Simulation summary

[AM05] CoCu3Al6 [No. 156], Zn(Al) center (site 6 of 6), 1 of 18 replaced (remark: doubtful: it includes the strain energy of another functional's geometry): substitution energy = 0.06 eV
[DFT-r2SCAN] Mg9InGa2 [No. 123], Ge(Ga) center, 1 of 8 replaced: substitution energy = 0.03 eV
[PET-OMat-S (machine-learned potential)] SrFe2NAs [No. 63], P(As) center, 1 of 6 replaced: substitution energy = -0.51 eV
[SevenNet-0 (machine-learned potential)] Ti2Si3 [No. 69], Sb(Si) center (site 1 of 2), 1 of 18 replaced: substitution energy = -0.46 eV
[PET-OMat-S (machine-learned potential)] cubic GaAs, Ta(Ga) center, 1 of 16 replaced: substitution energy = 2.22 eV
[DFT-PBEsol] NbCoAl [I4mm], V substituting for Nb, 1 in 9: substitution energy = 0.24 eV
[SOGGA11] In2Al5P3As4 [No. 160], S(As) center (site 3 of 4), 1 of 12 replaced (remark: doubtful: it includes the strain energy of another functional's geometry): substitution energy = 0.44 eV
[MACE-MPA-0 (machine-learned potential)] Hf2InN [No. 166], O(N) center, 1 of 7 replaced: substitution energy = -1.07 eV
[DFT-r2SCAN] Ga5AlNP5 [No. 6], In(Ga) center (site 4 of 5), 1 of 10 replaced: substitution energy = 0.57 eV
[DFT-PBEsol] YFeIrSi2 [No. 119], Al(Fe) center, 1 of 5 replaced: substitution energy = 0.52 eV
[DFT-HSE06] Hf5GaSb3 [No. 193], Al(Ga) center, 1 of 4 replaced: substitution energy = 0.62 eV
[MS-PBEl] wurtzite-stannite Cu2CdSiS4, Ta(Cd) center, 1 of 4 replaced (remark: doubtful: it includes the strain energy of another functional's geometry): substitution energy = 2.82 eV
[DFT (LDA)] ScPd5As [No. 123], Al(As) center, 1 of 4 replaced (remark: doubtful: it includes the strain energy of another functional's geometry): substitution energy = -0.79 eV
[DFT (LDA)] Sc4AsTe3 [I4/mmm], I substituting for Te (site 1 of 2), 1 in 12 (remark: doubtful: it includes the strain energy of another functional's geometry): substitution energy = 0.69 eV
[DFT-r2SCAN] kesterite Cu2ZnSnSe4 [I-4], Na substituting for Cu (site 2 of 2), 1 in 10: substitution energy = -1.32 eV
[DFT-r2SCAN] Ca3Ir2Si4 [C2/m], Na substituting for Ca (8-fold site), 1 in 9: substitution energy = 1.29 eV
[PET-OMat-S (machine-learned potential)] Nb4AlSnC2 [No. 187], Si(C) center, 1 of 8 replaced: substitution energy = 2.44 eV
[DFT-r2SCAN] PtAg3 [P-6m2], Ga substituting for Pt, 1 in 9: substitution energy = -0.35 eV
[DFT-PBEsol] Y5Si3 [No. 69], Ge(Si) center (10-fold site), 1 of 12 replaced: substitution energy = -0.33 eV
[PET-OMat-S (machine-learned potential)] Ge9Si7 [No. 156], Sb(Ge) center (site 6 of 9), 1 of 27 replaced: substitution energy = 0.74 eV
[SCAN] GeSiO4 [Cmmm], H substituting for O (next to 1 Ge and 2 Si), 1 in 16 (remark: doubtful: it includes the strain energy of another functional's geometry): substitution energy = 6.72 eV
[DFT-r2SCAN] Bi2O2Se [No. 139], In(Bi) center, 1 of 10 replaced: substitution energy = -0.37 eV
[DFT-PBEsol] Ti4MoC4N [No. 166], O(N) center, 1 of 4 replaced: substitution energy = -1.67 eV
[DFT-HSE06] Zr3TiN4 [No. 2], P(N) center (next to 1 Ti and 5 Zr), 1 of 16 replaced (remark: doubtful: it includes the strain energy of another functional's geometry): substitution energy = 3.31 eV
[DFT-PBEsol] Zr2AgS4 [No. 141], Sc(Zr) center, 1 of 8 replaced: substitution energy = -0.76 eV
[WC] cubic antiperovskite Ca3GeO, Na(Ca) center, 1 of 24 replaced (remark: doubtful: it includes the strain energy of another functional's geometry): substitution energy = 0.91 eV
[DFT-PBEsol] BaCuBiSe3 [No. 2], Cd(Cu) center, 1 of 6 replaced: substitution energy = 0.44 eV
[SevenNet-l3i5 (machine-learned potential)] SnSi2Ge3 [P21], Bi substituting for Sn, 1 in 4: substitution energy = 0.65 eV
[TM] MgAgCuIn [No. 216], Au(In) center, 1 of 8 replaced (remark: doubtful: it includes the strain energy of another functional's geometry): substitution energy = -0.37 eV
[DFT-PBEsol] Pt2Si3 [No. 194], Re(Si) center (4-fold site), 1 of 18 replaced: substitution energy = 3.05 eV
[DFT-r2SCAN] Sn3Ge4Si5 [No. 8], In(Sn) center (next to 2 Ge, 1 Si and 1 Sn), 1 of 6 replaced: substitution energy = 0.10 eV
[DFT-PBEsol] GeSi7 [No. 166], Mg(Si) center (next to 6 Si), 1 of 28 replaced: substitution energy = 0.18 eV